DFT results

* free pair of neutral titanium and copper atoms, lowest potential curve found, separated-atom asymptote set to zero: scalar-relativistic PBE0 (remark: not checked against measurements) interaction energy ΔE_int at 1.1 Å 44.52 eV, interaction energy ΔE_int at 1.2 Å 27.52 eV, interaction energy ΔE_int at 1.3 Å 17.00 eV, interaction energy ΔE_int at 1.4 Å 10.49 eV, interaction energy ΔE_int at 1.5 Å 6.413 eV, interaction energy ΔE_int at 1.6 Å 3.795 eV